Simulation summary

At the PW6B95-D3(BJ)//ωB97X-D3(BJ) level, the reactant complex of the gas-phase ligand exchange Ru(C2H5)Cp(CO)2 + AlH3 → RuHCp(CO)2 + AlH2(C2H5) (singlet) (remark: not checked against measurements) shows a H − H(separated reactants) at 298 K of -38.0 kJ mol⁻¹.
According to r²SCAN-D4//ωB97X-D3(BJ), the reactant complex of the gas-phase protolysis SnCl2 + CH3OH → Sn(CH3O)Cl + HCl (singlet) (remark: not checked against measurements) has a H − H(separated reactants) at 298 K of -74.5 kJ mol⁻¹.
According to PW6B95-D3(BJ)//ωB97X-D3(BJ), the product complex for the gas-phase ligand-exchange reaction WBr₅ + Si₂H₆ → WHBr₄ + SiH₃SiH₂Br (2S+1 = 2) (remark: not checked against measurements; strong spin-orbit coupling is left out) has a H − H(separated reactants) at 298 K of -32.7 kJ mol⁻¹.
At the PBE0-D3(BJ)//ωB97X-D3(BJ) level, the product complex of the gas-phase reaction Hf(MeCp)2(CH3)2 + Si(OH)2(OSiH3)2 → Hf(OSi(OH)(OSiH3)2)(MeCp)(CH3)2 + MeCpH (singlet; second reactant: a molecular model of a geminal silanol; surface modeled: silica; MeCpH: 1-methylcyclopentadiene) (remark: not checked against measurements) shows a H − H(separated reactants) at 298 K of -55.5 kJ mol⁻¹.